{"formula": "Si3H8* → SiH3SiHSiH3* + H* on the Si-terminated NbSi2(10-12) surface", "xc": "rev-vdW-DF2", "remark": "not checked against measurements", "reaction energy E_rxn, non-interacting separate adsorbates [eV]": -0.73}
{"formula": "decomposition of adsorbed CH2OH to adsorbed CH2 and adsorbed OH on the W(110) surface", "xc": "r²SCAN+rVV10//rev-vdW-DF2", "remark": "not checked against measurements", "reaction energy E_rxn, non-interacting separate adsorbates [eV]": -1.85}
{"formula": "otherwise clean Si(001)-2×1, with its top three layers of Ge", "case": "reaction Cl* + H* → HCl(g) (recombinative desorption) at the two atoms of one dimer (Ge-Cl and Ge-H), A = 2.36 nm² per surface cell", "xc": "HSE06-D3(BJ)//r²SCAN+rVV10", "remark": "not checked against measurements", "E_rxn to fully separated products [eV]": 1.84, "pre-desorption reaction energy (to adsorbed products) [eV]": 1.84, "desorption energy of the gas-phase product [eV]": 0.00}
{"formula": "bare amorphous InGaZnO4", "case": "etch step *Ga + *OH + HBr(g) → *Ga-Br + H2O(g) (HBr turning OH into H2O, with its Br going to Ga; once the site has reacted with 1 HBr), 1.16 nm² cell", "xc": "rev-vdW-DF2//r²SCAN+rVV10", "remark": "not checked against measurements; one patch of a glass that a learned potential made; other bonds change too", "ΔE_rxn (separated reactants → separated products, most favourable site found) [eV]": -0.88}
{"formula": "the reaction BHCl* → BCl* + H* on Co(0001)", "xc": "rev-vdW-DF2", "remark": "not checked against measurements", "reaction energy E_rxn, non-interacting separate adsorbates [eV]": -0.24}
{"formula": "AlN(0001):H", "case": "reaction Mg(C5H5)2(g) + H* → MgC5H5* + C5H6(g) (exchange with a surface group; the molecule's C atom bonds to the surface group's H atom, and the rest of the molecule stays on the surface) at a surface Al atom, 0.75 ML H coverage, 1.00 nm² surface cell", "xc": "HSE06-D3(BJ)//r²SCAN+rVV10", "remark": "not checked against measurements; the product isn't quite the equation's", "product-complex energy relative to the separated reactants (products adsorbed, not yet desorbed) [eV]": -3.11}
{"formula": "H-covered GaN(0001), strained by +1.5% in its plane", "case": "reaction H* + H* → H2(g) (recombinative desorption) at two neighbouring top atoms (Ga-H and Ga-H), 0.75 ML H coverage, 1.08 nm² surface cell", "xc": "r²SCAN+rVV10", "remark": "not checked against measurements", "E_rxn to fully separated products [eV]": 2.38, "pre-desorption reaction energy (to adsorbed products) [eV]": 2.16, "desorption energy of the gas-phase product [eV]": 0.21}
{"formula": "OH-terminated amorphous HfO2 (6.7 OH nm⁻²)", "case": "reaction [C2H3O2]* + Hf(OtBu)4 → OtBu* + [C2H3O2]Hf(OtBu)3* (Hf(OtBu)4 = tetrakis(tert-butoxo)hafnium) at a full inhibitor layer of acetic acid (bound by AcOH + OH* → C2H3O2* + H2O; 6.7 per nm²), A = 1.19 nm² per cell", "xc": "HSE06-D3(BJ)//r²SCAN+rVV10", "remark": "not checked against measurements; one patch of a glass that a learned potential made; other bonds change too", "ΔE_rxn (separated reactants → adsorbed products) [eV]": 0.87}
{"formula": "Si4O5N2 in the amorphous state", "case": "reaction Si-O + HF → Si-F + H-O of one molecule with one Si-O bond, one site picked for a low-lying TS, d(Si–O) = 1.64 Å, ∠Si–O–Si = 125°, attacked Si bound to 3 O + 1 N, leaving O to 2 Si", "xc": "PBE0-D3(BJ) on r²SCAN+rVV10 geometries", "remark": "the same calculation in r2SCAN+rVV10 missed its lab check on reaction energies; a learned potential made the glass; the attacked bond doesn't fully break", "ΔrE relative to the infinitely separated molecule and glass, negative if exoergic [eV]": -0.31}
{"formula": "*BH2N(CH3)2 → *BHN(CH3)2 + *H over Mo(110)", "xc": "rev-vdW-DF2", "remark": "not checked against measurements", "reaction energy E_rxn, non-interacting separate adsorbates [eV]": 0.02}
{"formula": "Ru(0001) surface with a full monolayer of hydrogen adsorbed at fcc sites", "case": "reaction H2 → H* + H*, A = 1.01 nm² per cell", "xc": "rev-vdW-DF2//r²SCAN+rVV10", "remark": "not checked against measurements; the product is barely a minimum", "ΔE_rxn (separated reactants → adsorbed products) [eV]": 0.80}
{"formula": "amorphous Al2O3 bearing 7.2 fluorine atoms per square nanometer", "case": "reaction MoF6 → MoF5* + F*, A = 1.11 nm² per cell", "xc": "HSE06-D3(BJ)//r²SCAN+rVV10", "remark": "not checked against measurements; one patch of a glass that a learned potential made; the slab has a lower form", "ΔE_rxn (separated reactants → adsorbed products) [eV]": -2.06}